orthorhombic Hf0.5Zr0.5O2 film between (001)-oriented tungsten electrodes, with 6.0 extra oxygen atoms per square nanometer, O atom (bonded to 1 W at 1.85 Å and 1 Hf at 1.95 Å with an angle of 127°; 2.7 Å from the defect's centre; 1.5 Å into the orthorhombic Hf0.5Zr0.5O2 from the electrode's outer plane that the polarization points away from) at F on O's site (1.9 Å into the orthorhombic Hf0.5Zr0.5O2 from the electrode's outer plane that the polarization points away from) in a stack; r2SCAN ΔSCF (remark: atoms' shifts narrowly missed their lab check; one small model of the interface; the stack has a lower, rebuilt form; the shift's zero is unsure by a few tenths of an eV); core-level O 1s binding-energy shift (relative to the mean line 3 to 5.5 Å from the metal in the orthorhombic Hf0.5Zr0.5O2 without the defect): -0.40 eV
amorphous HfO2 on amorphous In3GaZn2O8, O atom (bonded to 3 Hf at 2.04 to 2.15 Å; 4.3 Å into the amorphous HfO2 from the interface) in a stack; r2SCAN ΔSCF on HSE06 geometries (remark: atoms' shifts narrowly missed their lab check; one small model of the interface; includes this model's interface dipole); core-level shift (CLS) of O 1s from its mean binding energy at interior sites of the amorphous In3GaZn2O8: -0.05 eV
bare monoclinic HfO2(001), O atom (bonded to C, and to Hf of the surface; accepting an H bond from O) of intact adsorbed acetylacetone (enol), coverage 0.95 per nm²; r2SCAN ΔSCF on r2SCAN+rVV10 geometries (remark: not checked against measurements; the surface is metastable, as it has a lower form; at best metastable, as a reacted form is lower; a bond of the surface opens); O 1s binding energy shift relative to O bonded to C in gas-phase acetylacetone: 0.20 eV; initial-state part of the O 1s shift (relative to O bonded to C in gaseous Hacac): 1.52 eV; final-state (screening) part of the O 1s shift (relative to O bonded to C in gaseous Hacac): -1.32 eV
alpha-quartz SiO2, Sb_Si, charge +1, atom: O with 1 Si at 1.67 Å and 1 Sb at 1.85 Å, 1.9 Å from the defect; r2SCAN ΔSCF (remark: such values missed their lab check); O 1s BE shift vs. pristine crystal: 1.46 eV; initial-state O 1s binding-energy shift with respect to the pristine crystal: 2.21 eV; screening contribution to the O 1s binding-energy shift with respect to the pristine crystal: -0.75 eV
InGaZnO4 in the amorphous state, O atom (neighbours Zn at 1.88 Å (which has 4 O), Zn at 2.02 Å (4 O), Zn at 2.02 Å (4 O), In at 2.30 Å (4 O); 2.54 Å from the defect) at an O vacancy holding two H (charge 0; as two H on metals; the missing O was bonded to 2 In, 1 Ga and 1 Zn; nearest metals In at 2.1 Å, Zn at 2.2 Å, Ga at 2.3 Å, In at 2.6 Å and Zn at 3.0 Å); HSE06 ΔSCF on r2SCAN geometries (remark: not checked against measurements; a learned potential made the glass); O 1s core-level shift (CLS) from the mean O binding energy in the pristine film: -0.81 eV
amorphous SiO2 on amorphous InGaZnO4, O atom (bonded to 2 Ga at 1.84 to 1.85 Å and 1 In at 2.37 Å; 1.9 Å from the defect's centre; 3.8 Å into the amorphous InGaZnO4 from the interface) at a Ga vacancy with added H (charge 0; 2.8 Å into the amorphous InGaZnO4 from the interface) in a stack; r2SCAN ΔSCF on HSE06 geometries (remark: atoms' shifts narrowly missed their lab check; one small model of the interface; includes a wider rearrangement of the stack); O 1s binding energy shift with respect to the same atom without the defect: -0.89 eV
indium zinc oxide (amorphous, 1 In per 5 Zn), O atom (of those within 4 Å) whose 1s level changes most at an O vacancy holding one H (charge +1); r2SCAN ΔSCF (remark: not checked against measurements; a learned potential made the glass; without the cell's charged background, about 0.2 eV higher per unit of positive charge; some sites include a lasting rearrangement of the glass); avg. ΔBE(O 1s) (6 sites, vs. mean O BE of the defect-free film): -0.02 eV; O 1s binding energy minus its mean over O atoms in the defect-free film, lowest of 6 sites: -0.84 eV; highest of 6 site-resolved oxygen 1s binding-energy shifts, with the oxygen mean in the defect-free film taken as zero: 0.62 eV
pristine α-Al2O3(0001), O atom (bonded to C, and to Al of the surface; accepting an H bond from O) of intact adsorbed acetylacetone (enol), at a coverage of 0.73/nm²; PBEsol ΔSCF on r2SCAN+rVV10 geometries (remark: not checked against measurements; at best metastable, as a reacted form is lower; less sure, as electrons probably drifted into a level that the hole pulls down); O 1s binding energy shift relative to O bonded to C in gas-phase acetylacetone: 0.68 eV
SiO2-covered Si(001) (model #3), O atom (bonded to 2 Si at 1.62 to 1.63 Å with an angle of 148°; 3.0 Å from the defect's centre; 1.1 Å into the amorphous SiO2 from the interface) at a Si dangling bond (backed by three Si, a model of the Pb1 centre) with added F (charge 0; 0.2 Å into the Si from the interface) in a stack; r2SCAN ΔSCF on HSE06 geometries (remark: atoms' shifts narrowly missed their lab check; one small model of the interface); O 1s binding energy shift relative to the average inside the defect-free amorphous SiO2: -0.73 eV
amorphous In-Ga-Zn oxide (In:Ga:Zn = 2:1:1), O atom (neighbours In at 2.15 Å (which has 5 O), In at 2.17 Å (6 O), In at 2.18 Å (6 O), In at 2.45 Å (6 O)), defect-free, quenched sample 4; LAK ΔSCF on r2SCAN geometries (remark: not checked against measurements; a learned potential made the glass); O 1s core-level shift (CLS) from the mean O binding energy in the pristine film: -0.57 eV
amorphous phase of In-Ga-Zn-O with 3:1:1 cation stoichiometry, O atom (of a hydroxyl; neighbours Zn at 1.95 Å (which has 4 O), Zn at 2.03 Å (4 O), In at 2.18 Å (5 O); H at 0.969 Å; 0.97 Å from the defect) at interstitial H (charge -1; as a hydroxyl; nearest metals Zn at 2.3 Å, Zn at 2.5 Å, In at 2.5 Å, In at 2.8 Å and Ga at 3.0 Å); HSE06 ΔSCF on r2SCAN geometries (remark: a learned potential made the glass; metals trap two of the electrons, and in HSE06 such forms are almost never as stable as charge +1; includes a lasting rearrangement of the glass; without the cell's charged background, about 0.2 eV higher per unit of positive charge); O 1s core-level shift (CLS) from the mean O binding energy in the pristine film: 1.76 eV
indium zinc oxide (amorphous, 5 In per 1 Zn), O atom (neighbours In at 2.06 Å (which has 5 O), In at 2.10 Å (5 O), In at 2.18 Å (5 O)), defect-free, melt-quenched sample 2; LAK ΔSCF on r2SCAN geometries (remark: not checked against measurements; a learned potential made the glass); O 1s core-level shift (CLS) from the mean O binding energy in the pristine film: -0.22 eV
H-covered Si(100)-p(2×1) with all dimers doubly occupied (one H per dimer Si), O atom (in ClOS; bonded to S, and to Si of the surface) of reacted SOCl2 (split into ClOS (on Si) and Cl (on Si)), at a coverage of 0.85/nm²; HSE06 ΔSCF on r2SCAN+rVV10 geometries (remark: not checked against measurements; other products may be lower); EB(O 1s) − EB(O 1s, O bonded to S in SOCl2 gas): -2.13 eV
bare RuAl(110), O atom (bonded to Mo) of intact adsorbed MoO2Cl2, coverage 1.00 per nm²; RPBE ΔSCF on r2SCAN+rVV10 geometries (remark: not checked against measurements; partly dissociated, with a bond stretched by over 18%; at best metastable, as a reacted form is lower); ΔEB(O 1s) relative to Mo-bonded O in MoO2Cl2 gas with the surface's pre-adsorption work function added: -3.64 eV
indium gallium oxide (amorphous, 1 In per 2 Ga), O atom (neighbours Ga at 1.92 Å (which has 6 O), In at 2.08 Å (6 O), In at 2.13 Å (5 O); 3.02 Å from the defect) at interstitial H (charge -1; as H on metal; nearest metals In at 1.8 Å, Ga at 2.1 Å, Ga at 3.1 Å, Ga at 3.4 Å and Ga at 3.7 Å); LAK ΔSCF on r2SCAN geometries (remark: not checked against measurements; a learned potential made the glass; usually not the lowest form at this charge; without the cell's charged background, about 0.2 eV higher per unit of positive charge); O 1s core-level shift (CLS) from the mean O binding energy in the pristine film: -1.33 eV
gallium zinc oxide (amorphous, 1 Ga per 5 Zn), O atom (of a hydroxyl; neighbours Ga at 1.91 Å (which has 4 O), Zn at 2.02 Å (4 O), Zn at 2.21 Å (4 O); H at 1.015 Å; 1.01 Å from the defect) at interstitial H (charge -1; as a hydroxyl; nearest metals Zn at 2.2 Å, Ga at 2.3 Å, Zn at 2.5 Å, Zn at 2.6 Å and Zn at 2.7 Å); r2SCAN ΔSCF (remark: a learned potential made the glass; metals trap two of the electrons, and in HSE06 such forms are almost never as stable as charge +1; includes a lasting rearrangement of the glass; without the cell's charged background, about 0.2 eV higher per unit of positive charge); O 1s core-level shift (CLS) from the mean O binding energy in the pristine film: 1.15 eV
amorphous In-Ga-Zn oxide (In:Ga:Zn = 2:1:2), O atom (neighbours Zn at 1.98 Å (which has 4 O), Zn at 2.03 Å (5 O), In at 2.15 Å (6 O), In at 2.23 Å (5 O); 2.99 Å from the defect) at interstitial H (charge -1; as H on metal; nearest metals Zn at 1.8 Å, In at 1.8 Å, Zn at 3.0 Å, Ga at 3.0 Å and In at 3.0 Å); LAK ΔSCF on r2SCAN geometries (remark: not checked against measurements; a learned potential made the glass; usually not the lowest form at this charge; includes a lasting rearrangement of the glass; without the cell's charged background, about 0.2 eV higher per unit of positive charge); O 1s core-level shift (CLS) from the mean O binding energy in the pristine film: -0.32 eV
amorphous In-Ga oxide (In:Ga = 1:5), O atom (neighbours Ga at 1.80 Å (which has 4 O), Ga at 1.85 Å (5 O), Ga at 1.93 Å (5 O)), defect-free, quenched sample 1; r2SCAN ΔSCF (remark: not checked against measurements; a learned potential made the glass); O 1s core-level shift (CLS) from the mean O binding energy in the pristine film: -0.18 eV
amorphous Al2O3 on the (001) surface of SnO, O atom (bonded to 3 Al at 1.79 to 1.99 Å; 1.6 Å into the amorphous Al2O3 from the interface) in a stack; HSE06 ΔSCF on HSE06+D3(BJ) geometries (remark: atoms' shifts narrowly missed their lab check; one small model of the interface; includes this model's interface dipole); O 1s core-electron binding energy shift (ΔCEBE), with the SnO interior average set to zero: 1.05 eV
indium zinc oxide (amorphous, 2 In per 1 Zn), hydroxyl's O at interstitial H (charge -1; with two electrons trapped on metals); r2SCAN ΔSCF (remark: a learned potential made the glass; without the cell's charged background, about 0.2 eV higher per unit of positive charge; most sites may ionize in a larger cell; some sites aren't minima in HSE06; most sites include a lasting rearrangement of the glass; most sites are probably less stable than at charge +1); avg. ΔBE(O 1s) (8 sites, vs. mean O BE of the defect-free film): 0.98 eV; O 1s binding energy minus its mean over O atoms in the defect-free film, lowest of 8 sites: 0.55 eV; highest of 8 site-resolved oxygen 1s binding-energy shifts, with the oxygen mean in the defect-free film taken as zero: 1.33 eV
hydroxylated (-111) surface of monoclinic ZrO2 with 4.5 bridging OH groups per nm², O atom (bonded to H and C, and to Zr of the surface; donating an H bond to O) of intact adsorbed EtOH, at a coverage of 0.75/nm²; r2SCAN ΔSCF on r2SCAN+rVV10 geometries (remark: not checked against measurements; a bond of the surface opens); core-level O 1s binding-energy shift (relative to O bonded to H and C in gaseous EtOH): -1.56 eV; initial-state part of the O 1s shift (relative to O bonded to H and C in gaseous EtOH): 0.74 eV; final-state (screening) part of the O 1s shift (relative to O bonded to H and C in gaseous EtOH): -2.30 eV
monoclinic HfO2(001) on amorphous SiO2, O atom (bonded to 1 H at 0.96 Å and 2 Hf at 2.10 to 2.15 Å; bonded to the added H; 0.5 Å into the monoclinic HfO2 from the interface) at interstitial H (charge +1; 0.4 Å into the amorphous SiO2 from the interface) in a stack; PBEsol ΔSCF on HSE06 geometries (remark: atoms' shifts narrowly missed their lab check; one small model of the interface); O 1s binding energy shift with respect to the same atom without the defect: 2.53 eV; initial-state O 1s binding energy shift relative to the same atom in the defect-free structure: 1.69 eV; core-hole screening contribution to the O 1s shift with respect to the same atom in the absence of the defect: 0.84 eV
amorphous In-Ga-Zn oxide (In:Ga:Zn = 3:1:2), O atom (neighbours In at 2.03 Å (which has 5 O), In at 2.05 Å (6 O), In at 2.08 Å (6 O)), defect-free, quenched sample 3; HSE06 ΔSCF on r2SCAN geometries (remark: not checked against measurements; a learned potential made the glass); O 1s core-level shift (CLS) from the mean O binding energy in the pristine film: -0.18 eV
amorphous Ga2O3, O atom (neighbours Ga at 1.82 Å (which has 4 O), Ga at 1.83 Å (4 O), Ga at 1.85 Å (4 O)), defect-free, quenched sample 3; LAK ΔSCF on r2SCAN geometries (remark: not checked against measurements; a learned potential made the glass); O 1s core-level shift (CLS) from the mean O binding energy in the pristine film: 0.45 eV